Simulation summary

compound	symmetry	case	theory	remark	result
orthorhombic SrCuO2	-	substitutional zirconium on the copper site, 1 in 8	r2SCAN meta-GGA	-	electronic density of states near the Fermi level (within about 0.4 eV) 0.290 states/eV per atom
A15 trichromium silicide	-	-	GGA-PBEsol	-	electronic density of states near the Fermi level (within about 0.4 eV) 0.676 states/eV per atom
CaIr2SiGe	I4mm	neutral Ca vacancy, 25-atom cell	MS1	-	electronic density of states near the Fermi level (within about 0.4 eV) 0.340 states/eV per atom
Ta4CuGa	I422	substitutional nickel on the copper site, 1 in 4	HSE06 hybrid DFT	-	electronic density of states near the Fermi level (within about 0.4 eV) 0.528 states/eV per atom
MnGa	R-3m	substitutional mercury on the gallium site (site 2 of 3), 1 in 13	HSE12s	-	electronic density of states near the Fermi level (within about 0.4 eV) 0.398 states/eV per atom; spin polarization near EF -27.00 %; net spin magnetic moment per cell 49.79 Bohr magnetons; maximum local spin moment 4.088 Bohr magnetons
ordered Hf0.125Ti0.875N	Cmmm	neutral nitrogen interstitial, 32-atom cell	SOGGA	-	electronic density of states near the Fermi level (within about 0.4 eV) 0.381 states/eV per atom
Sr3Ni3Ga4	R3m	neutral interstitial oxygen, 30-atom cell	optB88-vdW	doubtful: the average over energy may be far from the value at the Fermi level itself, and can even change the other way	electronic density of states near the Fermi level (within about 0.4 eV) 0.502 states/eV per atom
T′-lanthanum cuprate	-	substitutional carbon on the oxygen site (6-fold site), 1 in 20	SG4	-	electronic density of states near the Fermi level (within about 0.4 eV) 0.229 states/eV per atom
Pt3AgZn2	P4/mmm	-	AM05	-	electronic density of states near the Fermi level (within about 0.4 eV) 0.305 states/eV per atom
HfZrPtSe6	P3m1	neutral platinum-on-selenium antisite defect (site 5 of 6), 36-atom cell	rVV10	-	electronic density of states near the Fermi level (within about 0.4 eV) 0.106 states/eV per atom
Zr3CrO	Cmcm	-	HSE12s	-	electronic density of states near the Fermi level (within about 0.4 eV) 0.560 states/eV per atom
CuNiIrS4	Imma	substitutional rhodium on the iridium site, 1 in 4	r2SCAN meta-GGA	-	electronic density of states near the Fermi level (within about 0.4 eV) 0.457 states/eV per atom
FeB-type titanium monosilicide	-	substitutional platinum on the silicon site, 1 in 16	r2SCAN meta-GGA	-	electronic density of states near the Fermi level (within about 0.4 eV) 0.482 states/eV per atom
rocksalt indium monotelluride	-	substitutional silver on the indium site, 1 in 16	DFT-LDA	-	electronic density of states near the Fermi level (within about 0.4 eV) 0.411 states/eV per atom
Pt2Bi3Te	P-3	substitutional lead on the platinum site (next to 6 Bi), 1 in 12	r²SCAN+SOC	-	electronic density of states near the Fermi level (within about 0.4 eV) 0.422 states/eV per atom
BaTa4O6	P4/mmm	-	vdW-DF-C09	-	electronic density of states near the Fermi level (within about 0.4 eV) 0.210 states/eV per atom
Zr3Ni2Si4	C2/m	-	r2SCAN meta-GGA	-	electronic density of states near the Fermi level (within about 0.4 eV) 0.381 states/eV per atom
Zr6AuSn2	P31m	neutral Zr vacancy (13-fold site), 27-atom cell	r2SCAN meta-GGA	-	electronic density of states near the Fermi level (within about 0.4 eV) 0.993 states/eV per atom
Sc8As3PTe3	R-3m	neutral As-on-Te antisite, 30-atom cell	r²SCAN+SOC	-	electronic density of states near the Fermi level (within about 0.4 eV) 0.526 states/eV per atom
Zr2Sn	Pnma	neutral tin-on-zirconium antisite defect (site 2 of 2), 24-atom cell	GGA-PBEsol	-	electronic density of states near the Fermi level (within about 0.4 eV) 0.776 states/eV per atom
Zr6RuIn	R-3	neutral Ru vacancy, 32-atom cell	optB88-vdW	-	electronic density of states near the Fermi level (within about 0.4 eV) 1.053 states/eV per atom
Ba3Zn4Si4	Immm	-	GGA-PBEsol	-	electronic density of states near the Fermi level (within about 0.4 eV) 0.352 states/eV per atom
V3Co	Pm-3n	Ca substituting for V, 1 in 24	BEEF-vdW	-	electronic density of states near the Fermi level (within about 0.4 eV) 1.090 states/eV per atom
HfNb3Mo2N6	P3m1	substitutional tungsten on the molybdenum site (site 2 of 2), 1 in 8	HSE06 hybrid DFT	-	electronic density of states near the Fermi level (within about 0.4 eV) 0.305 states/eV per atom
V2NAs	P63/mmc	-	SG4	-	electronic density of states near the Fermi level (within about 0.4 eV) 0.745 states/eV per atom
RuCo2Cu	I-4m2	-	r²SCAN+rVV10	-	electronic density of states near the Fermi level (within about 0.4 eV) 0.575 states/eV per atom; spin polarization near EF -31.37 %; maximum local spin moment 2.080 Bohr magnetons
ScTaRuFe	F-43m	-	GGA-PBEsol	doubtful	electronic density of states near the Fermi level (within about 0.4 eV) 0.387 states/eV per atom
YPdAl5	P4/mmm	-	HSE06 hybrid DFT	-	electronic density of states near the Fermi level (within about 0.4 eV) 0.256 states/eV per atom
CuGa5	I4/mcm	Co substituting for Cu, 1 in 4	GGA-PBEsol	-	electronic density of states near the Fermi level (within about 0.4 eV) 0.259 states/eV per atom
ordered Hf0.5Ti4.5Ge3	P312	-	HSE06 hybrid DFT	-	electronic density of states near the Fermi level (within about 0.4 eV) 0.440 states/eV per atom
ordered Ta2.5Nb0.5Rh	P-4m2	neutral tantalum-site vacancy (site 2 of 2), 32-atom cell	r²SCAN+D3(BJ)	-	electronic density of states near the Fermi level (within about 0.4 eV) 0.686 states/eV per atom
ScFe4P2	P42/mnm	-	OFR2	-	electronic density of states near the Fermi level (within about 0.4 eV) 0.875 states/eV per atom; spin polarization near EF -3.65 %; maximum local spin moment 0.874 Bohr magnetons